Computed values

crystal & system & theory & remark & thermochemical reaction threshold ΔE(0 K) [eV] \\
\hline
gas-phase dissociative ionization e⁻ + GeMe3(OSiH3) → GeMe2(OSiH3)⁺ + CH3 + 2 e⁻ & - & ωB97M-V//ωB97X-D3(BJ) & not checked against measurements & 9.89 \\
gas-phase DEA channel V(OH)$_3$ + e⁻ → V(OH)$_2$⁻ + OH & - & ωB97M-V//ωB97X-D3(BJ) & not checked against measurements; a ground state's spin is unsure; spin-contaminated & 3.62 \\
gas-phase ion-pair formation e⁻ + ZnPh2 → ZnPh⁺ + Ph⁻ + e⁻ & - & r2SCAN-D4//ωB97X-D3(BJ) & not checked against measurements & 9.63 \\
dissociation of an isolated SOF$_2$ molecule into SOF and F⁻ upon capture of a free electron & - & r2SCAN-D4//ωB97X-D3(BJ) & not checked against measurements & 0.68 \\
electron-induced heterolytic cleavage NbOCl$_2$ → NbOCl⁺ + Cl⁻ in the gas phase & - & CCSD(T)//ωB97X-D3(BJ) & not checked against measurements; some of this molecule's thresholds have a large triples correction & 9.21 \\
the gas-phase dissociative electron attachment e⁻ + SF2Br → SFBr + F⁻ & - & CCSD(T)//ωB97X-D3(BJ) & not checked against measurements & -1.38 \\
gas-phase EI fragmentation pathway SiH$_2$ + e⁻ → SiH + H⁺ + 2e⁻ & - & ωB97M-V//ωB97X-D3(BJ) & not checked against measurements & 16.73 \\
gas-phase dissociative ionization e⁻ + InMeBr → InMe⁺ + Br + 2 e⁻ & - & B2GP-PLYP-D3(BJ)//ωB97X-D3(BJ) & not checked against measurements & 9.57 \\
gas-phase dissociative electron attachment e⁻ + In(C5Me5)Me → In(C5Me5) + CH3⁻ & - & ωB97M-V//ωB97X-D3(BJ) & not checked against measurements & 0.27 \\
gas-phase dissociative electron attachment e⁻ + AlMe3(NMe3) → AlMe3⁻ + NMe3 & - & r2SCAN-D4//ωB97X-D3(BJ) & not checked against measurements & 1.11 \\
the gas-phase dissociative electron attachment e⁻ + CrOBr2 → CrOBr + Br⁻ & - & ωB97M-V//ωB97X-D3(BJ) & not checked against measurements & -0.39 \\
dissociative (e,2e) ionization of gas-phase Nb(OH)4 to OH⁺ and neutral Nb(OH)3 & - & CCSD(T)//ωB97X-D3(BJ) & not checked against measurements; a ground state's spin is unsure & 17.33 \\
gas-phase dissociative electron attachment e⁻ + Hf(OMe)3(SMe) → Hf(OMe)3 + SMe⁻ & - & PBE0-D3(BJ)//ωB97X-D3(BJ) & not checked against measurements & 2.09 \\
the gas-phase dissociative ionization e⁻ + BaI2 → BaI⁺ + I + 2 e⁻ & - & r2SCAN-D4//ωB97X-D3(BJ) & not checked against measurements & 8.80 \\
dissociative attachment of a free electron to GeFBr (gas phase, products GeBr⁻ and F) & - & CCSD(T)//ωB97X-D3(BJ) & not checked against measurements & 3.98 \\
gas-phase dissociative electron attachment e⁻ + Ru(dmae) → Ru + dmae⁻ & dmae: 2-dimethylaminoethoxo & r2SCAN-D4//ωB97X-D3(BJ) & not checked against measurements; a ground state's spin is unsure; an atom's spin-orbit lowering may be too small & 1.55 \\
gas-phase dissociative electron attachment e⁻ + HfCpCl2 → HfCpCl + Cl⁻ & - & PBE0-D3(BJ)//ωB97X-D3(BJ) & not checked against measurements; a ground state's spin is unsure & 1.72 \\
the gas-phase dissociative ionization e⁻ + YCl2Br → YClBr⁺ + Cl + 2 e⁻ & - & PBE0-D3(BJ)//ωB97X-D3(BJ) & not checked against measurements & 11.79 \\
dissociative attachment of an electron to an isolated Cu(C3H5) molecule to give the allyl anion and atomic copper & - & CCSD(T)//ωB97X-D3(BJ) & not checked against measurements & 1.47 \\
W⁻ + O channel of DEA to gaseous WO & - & r2SCAN-D4//ωB97X-D3(BJ) & not checked against measurements; includes a large, rough spin-orbit shift; a ground state's spin is unsure & 6.23 \\
gas-phase dissociative electron attachment e⁻ + AlMe(NCO) → AlMe + NCO⁻ & - & CCSD(T)//ωB97X-D3(BJ) & not checked against measurements & 0.15 \\
gas-phase ion-pair formation e⁻ + Hf(NMe2)3 → Hf(NMe2)2⁺ + NMe2⁻ + e⁻ & - & B2GP-PLYP-D3(BJ)//ωB97X-D3(BJ) & not checked against measurements & 9.04 \\
gas-phase dissociative electron attachment e⁻ + Rh(CO)(CNMe) → Rh(CNMe)⁻ + CO & CNMe: methyl isocyanide & r2SCAN-D4//ωB97X-D3(BJ) & not checked against measurements & 1.04 \\
dissociative attachment of a free electron to CrO$_2$Cl$_2$ (gas phase, products CrO$_2$Cl⁻ and Cl) & - & r2SCAN-D4//ωB97X-D3(BJ) & not checked against measurements; the double hybrid and the other functionals disagree & 0.29 \\